We ran r2SCAN on Zr3CoIr intermetallic (C2/m) and found that its average Bader charge of Zr is 1.28 e, its average Bader charge of Co is -1.66 e and its average Bader charge of Ir is -2.19 e. We ran r2SCAN on Hf3RuAl3Si2 (hafnium ruthenium aluminum silicide) (P-62m) and found that its plasma energy is 2.99 eV, its square root of the mean-square Fermi velocity is 3.20 ×10⁵ m/s, its product of electrical resistivity ρ and carrier mean free path λ is 21.3 ×10⁻¹⁶ Ω m², its smallest intraband plasma frequency is 2.94 eV, its largest principal plasma frequency is 3.01 eV and its product of resistivity and electron mean free path along the most favourable axis is 17.2 ×10⁻¹⁶ Ω m². When LaNi3ZnAl intermetallic (P2/m) is calculated with r2SCAN, the real part of the dielectric function at 633 nm is -6.3 and the imaginary permittivity ε″ at 633 nm is 17. When Pd3ZnB (palladium zinc boride) (Cc) is calculated with r2SCAN, the 4d-projected electron count per Pd site in the occupied bands is 9.3, the centre of gravity of the occupied Pd 4d states with respect to the Fermi energy is -3.46 eV, the 3d-projected electron count per Zn site in the occupied bands is 10, the centre of gravity of the occupied Zn 3d states with respect to the Fermi energy is -7.24 eV, the 2p-projected electron count per B site in the occupied bands is 2.4 and the centre of gravity of the occupied B 2p states with respect to the Fermi energy is -4.69 eV. When Ir3AuBi8 intermetallic (R-3) is calculated with r2SCAN+rVV10, the mean Ir Bader volume is 23.4 Å³, the mean Au Bader volume is 25.7 Å³ and the mean Bi Bader volume is 26.0 Å³. When Ba6PdPt2Au intermetallic (R3) is calculated with r2SCAN, the 5d-projected electron count per Au site in the occupied bands is 9.9 and the centre of gravity of the occupied Au 5d states with respect to the Fermi energy is -4.66 eV. When Na2TiCl6 (sodium titanium chloride) (R-3) is calculated with HSE06, the theoretical Eg^dir is 3.47 eV and the theoretical Eg^SOC is 3.45 eV. We ran r2SCAN on La5Ni2Cu (I4/mcm) and found that its electronic density of states at the Fermi level N(EF) is 0.87 per eV per atom.